PBE+D3(BJ) run on hexagonal ordered W0.75Mo0.25S2 [#187], neutral W vacancy defect (site 1 of 2), supercell of 48 atoms finished: average displacement of first-nearest-neighbor atoms away from the defect site = -0.002 Å, maximum host-atom displacement = 0.076 Å
EAM (force field) run on cubic TaAg3 [#221], (111) surface, 4.8 Å thin film finished: surface energy per unit area = 0.8 J/m^2
PET-OMat-S (machine-learned potential) run on VRuSi [F-43m] finished: formation energy from the elements = -0.3 eV per atom
vdW-DF-cx run on Hf5Zr [P-6m2], (11-20) surface, 9.5 Å film (remark: doubtful: it includes the strain energy of another functional's geometry) finished: surface energy per unit area = 2.2 J/m^2
DFT-PBEsol run on LiScTe4 [P21/c], (001) surface, 13.9 Å film finished: mean distance to the closest neighbouring atom = 2.802 Å, separation of the film's two opposite outermost atomic planes = 12.15 Å, min. internuclear distance = 2.769 Å
DFT-PBE run on Na3Ag2F5 [Immm] finished: orientationally averaged effective hole mass (harmonic average) = 1.944 m_e, Hill-averaged shear modulus GH = 17.11 GPa, isotropic Young's modulus in the Voigt–Reuss–Hill (VRH) scheme = 45.97 GPa
DFT-r2SCAN run on TaMoS4, P substituting for S (next to 1 Mo and 2 Ta) in a sheet, 12.5% P (remark: doubtful) finished: E_vac − EF = 6.1 eV
PBEsol+D3(BJ) run on CaBe2Ge2 [P4/nmm], (100) surface, 10.1 Å film finished: density of states N(E) averaged over approximately EF ± 0.2 eV = 0.343 states/eV per atom
PET-MAD-S 1.6 (machine-learned potential) run on orthorhombic TiNbAl6 [#65], neutral Al vacancy defect (site 2 of 3), 48-atom supercell, elemental reference states finished: defect formation energy = 2.4 eV
revPBE run on tetragonal NbP [#109] (remark: doubtful: it includes the strain energy of another functional's geometry) finished: formation energy from the elements = -1.0 eV per atom
DFT-PBEsol run on rhombohedral InGaMgO4 [#160], (11-20) surface, 5.0 Å thin film finished: IP = 5.8 eV
PET-OMAD-S (machine-learned potential) run on tetragonal Hf5Te4 [#87] finished: cell volume per atom = 23 Å3/atom
DFT-PBE run on Mn3Sn [P63/mmc], (0001) surface, 6.5 Å film finished: largest on-site spin moment = 2.528 Bohr magnetons
DFT-PBE run on rhombohedral LiPF6 [#148], substitutional Ge on the P site, at a (0001) biaxial strain of +3% (ordered structure's axes), site fraction 1/4 finished: energy of substitution = 4.1 eV
DFT-PBE run on rhombohedral ordered Ba0.5Sr0.5F2 [#166], (11-20) surface, 4.3 Å thin film finished: surface energy per unit area = 0.4 J/m^2
BLYP run on galena (PbS) [Fm-3m], neutral Pb vacancy, 32-atom cell finished: calculated largest energy gap near the Fermi level = 0.396 eV, calculated HOMO-LUMO gap = 0.000 eV [experiment: undoped PbS (galena, Fm-3m): band gap = 0.4 eV]